Calculated properties

We ran HSE06 on Al replacing Zr complexed with Ta replacing Hf in HZO (Pc, no. 7) (ordered mixed crystal) (remark: some electrons of Al_Zr–Ta_Hf(-3) may be the host's own) and found that its defect magnetic moment μ in the q = -3 state is 1 Bohr magnetons.

We ran r2SCAN+rVV10 with HSE06 band edges on Sn replacing As in SiAs4Se8 (F-43m, no. 216) and found that its zero-phonon line (ZPL) for hole capture at q = -1 is 0.71 eV, its E_rel (h⁺ capture at q = -1) is 0.21 eV, its mean energy of the phonons coupled to hole capture by a centre of charge -1 is 23 meV, its Huang–Rhys factor (lower bound) for hole capture in the -1 charge state is 9.0, its classical hole capture barrier from the configuration coordinate diagram (initial charge -1) is 0.30 eV and its emission peak energy for radiative hole capture in charge state -1 is 0.50 eV.

When a missing O atom in silver indium aluminum oxide (Ag2InAlO4) (P-3m1, no. 164) (2d (1/3, 2/3, z) with z = 0.09) is calculated with r2SCAN with HSE06 band edges (remark: further charges may be stable), the zero-phonon line for electron capture in charge state +1 is 1.24 eV, the dFC (electron capture, initial charge state +1) is 0.42 eV, the mean phonon energy Eph for capture of an electron by the +1 charge state is 39 meV, the lower bound to the Huang-Rhys S factor for electron capture at a centre in charge state +1 is 11.0, the classical barrier height Eb for radiationless electron capture at defect charge +1 is 0.39 eV and the emission peak energy for radiative electron capture in charge state +1 is 0.82 eV.

We ran r2SCAN+rVV10 with HSE06 band edges on Mo replacing W in tungstenite (tungsten disulfide) (P6_3/mmc, no. 194) (at the chemical potential limit most favorable to the defect) and found that its formation energy at the VBM for charge state 0 is -0.05 eV.